Computed values

Q: What does PBE give for NaLiIr2O4 (P2/m) (+1.2% biaxial strain in the (010) plane)?
A: The mean electron effective mass is 1.14 electron masses.